DFT results

* GdVO4 (space group I41/amd): HSE06 theoretical E_g (direct) 4.52 eV
* YAl3N4 (space group Cm, #8): HSE06 theoretical VBM–CBM gap 3.72 eV
* lithium cadmium vanadate (space group Cmcm, #63), ion: Li, by: interstitial, directions: 1: r2SCAN+U (on a learned potential's structures, which DFT didn't relax again where its forces were small, with any size correction from that potential's own relaxations) interstitial Li migration barrier along the lowest-energy path 0.63 eV
* TiNbB4 (space group P6/mmm), (11-24) surface: r2SCAN+rVV10 work function Φ 4.35 eV
* Ni5GeSi(102) slab (space group P4/mmm, #123), no spin: r²SCAN work function Φ 4.76 eV
* Ti4TaN4 (space group I4/m, #87), element: N: r²SCAN avg. E_bind per interstitial N atom 2.53 eV, volume expansion upon N insertion 1.8 %
* ferroelectric orthorhombic zirconium oxide: an optimally tuned hybrid (PBE-based, with a spin-orbit correction) offset of the lowest direct gap above the band gap, calculated with the optimally tuned hybrid 0.15 eV
* Mg31GaGe16 (space group I-43m): B3LYP magnetization M 0.00 μB per atom
* CuScSnS3 (space group Cmc21, #36): r²SCAN modulus of rigidity 32 GPa, modulus of elasticity in tension 77 GPa
* Bi3ScS6 (space group R-3, #148), cerium substitutional on scandium: the study of a defect in HSE06 (in r2SCAN+rVV10's lattice) depth of the defect donor level from the conduction band edge (HSE06 hybrid functional) 1.75 eV, acceptor transition level of the defect above the valence band maximum (HSE06) 2.34 eV, HSE06-calculated depth ΔE of the deepest defect level from the closer of E_c and E_v 0.64 eV
* AlIr2O6 (space group P321), (10-10) surface: r²SCAN work function Φ 6.22 eV
* Ca3PbS4 (space group R-3m, #166): optB86b-vdW density 4.00 g/cm^3, E_compound − E_competing phases 13 meV per atom
* Ag2CdGeTeSe3 (space group P1), face: (2 0 3): a search for surface states (r2SCAN+rVV10) theoretical total extent of surface states into the band gap 0.33 eV, theoretical extent of occupied surface states into the band gap 0.33 eV, theoretical intrusion of empty surface bands into the bulk gap 0.00 eV
* InAl2N3(010) slab (space group Cmc21, #36): LDA ionisation energy 5.69 eV
* CaFePH(102) slab (space group P4/nmm, #129): r²SCAN surface energy γ 0.89 J/m2
* CaPt3 (space group Pm-3m): r²SCAN theoretical VBM–CBM gap 0.00 eV